{"formula": "alpha-quartz SiO2", "sg": "P3221", "case": "Ga on Si's site next to interstitial K, charge +1, spin 1/2, about C1 symmetry, nucleus: K with 8 O at 2.42 to 3.07 Å, part of the defect, 3.27 Å from the atom with the most spin", "xc": "HSE06", "remark": "HSE06, which gave the structure, may spread the hole too far", "quadrupole coupling constant CQ of ³⁹K [MHz]": -5.58, "asymmetry of the EFG tensor": 0.33, "Voronoi spin population of the atom [electrons]": -0.001}